Calculated properties

When a neutral Ag vacancy (site 3 of 4) in Ag9Al2Sn (P4/mmm) (24-atom cell, from the pure elements) is calculated with GGA-PBEsol, the formation energy is 1.0 eV.

When neutral interstitial Pd in PtPdSn4 (P4/mmm, No. 123) (24-atom supercell, elemental reference states) is calculated with r²SCAN, the formation energy is 0.6 eV.

When a neutral K vacancy in KNaSn2Cl6 (R3) (40-atom cell, from the pure elements) is calculated with GGA-PBEsol (remark: doubtful), the formation energy is 3.6 eV.

We ran optPBE-vdW on a neutral vacancy on the Ga sublattice in CaYIr2Ga (C2, No. 5) (35-atom supercell, elemental reference states) (remark: doubtful: it includes the strain energy of another functional's geometry) and found that its formation energy is 2.6 eV.

We ran HSE on a neutral interstitial H atom in CaMgIn (I4/mmm, No. 139) (30-atom supercell, elemental reference states) (remark: doubtful: it includes the strain energy of another functional's geometry) and found that its formation energy is -0.2 eV.

When a neutral vacancy on the Sb sublattice (site 2 of 3) in CdSb6S8I4 (P-1, No. 2) (38-atom supercell, elemental reference states) is calculated with optPBE-vdW (remark: doubtful: it includes the strain energy of another functional's geometry), the formation energy is 2.4 eV.

When a neutral H interstitial in MnCr2GeS6 (R3) (30-atom cell, from the pure elements) is calculated with GGA-PBEsol, the formation energy is 0.7 eV.

We ran r²SCAN+rVV10 on a neutral Li antisite on the Pb site in β-LiPb (Pb-rich case, periodic cell with 32 atoms) and found that its formation energy is 0.6 eV.

We ran SevenNet-0 (machine-learned potential) on a neutral Ga antisite on the Ti site in TiGa6 (P6_3/mmc, No. 194) (Ga-rich case, periodic cell with 28 atoms) and found that its formation energy is 0.7 eV.

When a neutral vacancy on the Au sublattice in AuCu2InS4 (I-42m, No. 121) (32-atom supercell, elemental reference states) is calculated with AM05, the formation energy is 0.7 eV.

We ran r²SCAN on a neutral P vacancy (site 2 of 3) in Al8P3As4Sb (Pm) (64-atom cell, from the pure elements) and found that its formation energy is 4.3 eV.

When a neutral vacancy on the Hf sublattice in BaHfAs2 (P6_3/mmc, No. 194) (32-atom supercell, elemental reference states) is calculated with WC (remark: doubtful: it includes the strain energy of another functional's geometry), the formation energy is 5.4 eV.

When a neutral vacancy on the Si sublattice (next to 8 Mo and 2 P) in Mo10Si5P (C2, No. 5) (32-atom supercell, elemental reference states) is calculated with OFR2 (remark: doubtful: it includes the strain energy of another functional's geometry), the formation energy is 1.3 eV.

We ran HSE on neutral interstitial Tl in FrTl2In (P2_1/m, No. 11) (32-atom supercell, elemental reference states) (remark: doubtful: it includes the strain energy of another functional's geometry) and found that its formation energy is 1.5 eV.

When a neutral vacancy on the Al sublattice (site 1 of 2) in In3GaAl2P6 (Cm, No. 8) (36-atom supercell, elemental reference states) is calculated with r²SCAN+rVV10, the formation energy is 4.3 eV.

We ran PET-OMat-S (machine-learned potential) on a neutral Mg antisite on the In site in MgCu2In (P6_3/mmc, No. 194) (32-atom supercell, elemental reference states) and found that its formation energy is 0.1 eV.

We ran optB88-vdW on a neutral interstitial B atom in LaPtAs (P6_3/mmc, No. 194) (24-atom supercell, elemental reference states) (remark: doubtful: it includes the strain energy of another functional's geometry) and found that its formation energy is 2.1 eV.

We ran r²SCAN+rVV10 on a neutral Sn antisite on the S site (site 4 of 6) in Mo2SnS6 (P3m1, No. 156) (36-atom supercell, elemental reference states) and found that its formation energy is 3.1 eV.

When a neutral B interstitial in Mg5LaY2 (I4/mmm) (40-atom cell, from the pure elements) is calculated with HSE (remark: doubtful: it includes the strain energy of another functional's geometry), the formation energy is 0.3 eV.

When a neutral Sb antisite on the Zr site (8-fold site) in Zr5Sb3 (P6_3/mcm, No. 193) (Sb-rich case, periodic cell with 48 atoms) is calculated with SCAN+rVV10 (remark: doubtful: it includes the strain energy of another functional's geometry), the formation energy is 1.2 eV.

When a neutral S vacancy (site 2 of 2) in In6TeS2Se3 (Cm) (36-atom cell, from the pure elements) is calculated with HSE06+D3(BJ) (remark: doubtful: it includes the strain energy of another functional's geometry), the formation energy is 3.1 eV.

We ran PET-OMat-S (machine-learned potential) on a neutral vacancy on the Si sublattice (site 5 of 9) in Sn2GeSi9 (Pmm2, No. 25) (48-atom supercell, elemental reference states) and found that its formation energy is 2.9 eV.

When a neutral Zn antisite on the Cd site in ordered Cd0.25Zn0.75O (R-3m, No. 166) (32-atom supercell, elemental reference states) is calculated with vdW-DF3-opt2 (remark: doubtful: it includes the strain energy of another functional's geometry), the formation energy is -0.6 eV.

When a neutral N vacancy in Ca9Bi3N2 (P-3m1) (28-atom cell, from the pure elements) is calculated with HSE (remark: doubtful: it includes the strain energy of another functional's geometry), the formation energy is 3.7 eV.

We ran revTPSS on a neutral Pt antisite on the Ge site in Zr2PtGe2 (P4/mbm, No. 127) (30-atom supercell, elemental reference states) (remark: doubtful: it includes the strain energy of another functional's geometry) and found that its formation energy is -0.1 eV.

When a neutral vacancy on the Ba sublattice in LiBa4Ta3O12 (Im-3m, No. 229) (40-atom supercell, elemental reference states) is calculated with r²SCAN+D3(BJ)-ATM, the formation energy is 9.9 eV.

When a neutral vacancy on the Se sublattice (site 3 of 4) in MgPbSn4Se6 (P2/m, No. 10) (24-atom supercell, elemental reference states) is calculated with SevenNet-0 (machine-learned potential), the formation energy is 1.4 eV.

We ran HSE on a neutral P antisite on the Ag site in Ca2AgZn2P3 (P6_3/mmc, No. 194) (48-atom supercell, elemental reference states) (remark: doubtful: it includes the strain energy of another functional's geometry) and found that its formation energy is 1.3 eV.

When a neutral Mg antisite on the In site in Mg3La3AuIn2 (P31m, No. 157) (27-atom supercell, elemental reference states) is calculated with optB86b-vdW (remark: doubtful: it includes the strain energy of another functional's geometry), the formation energy is 1.3 eV.

When a neutral Hf vacancy in In2HfSe3 (P21/m) (48-atom cell, from the pure elements) is calculated with r²SCAN+rVV10 (remark: doubtful: it includes the strain energy of another functional's geometry), the formation energy is 4.4 eV.

We ran r²SCAN+rVV10 on a neutral C interstitial in Pd2O3 (Cmmm) (30-atom cell, Pd-rich) (remark: doubtful: it includes the strain energy of another functional's geometry) and found that its formation energy is 1.8 eV.

When a neutral vacancy on the F sublattice in Cs2CaMnF6 (Fm-3m, No. 225) (30-atom supercell, elemental reference states) is calculated with r²SCAN, the formation energy is 6.5 eV.